DFT results

At the PBEsol level, BaPd$_{2}$P$_{2}$ (space group P4/mmm, No. 123) shows a formation energy of -0.86 eV per atom. At the LDA level, Sn5C4Ge (space group R3m) shows a formation energy of 0.83 eV per atom.